{"compound": "Al4CdAs4S", "space_group": "Cm", "method": "r2SCAN with the gap of HSE06, with independent particles", "k (film, λ = 193 nm)": 2.64, "optical constant n of the film at a wavelength of 193 nm": 1.88}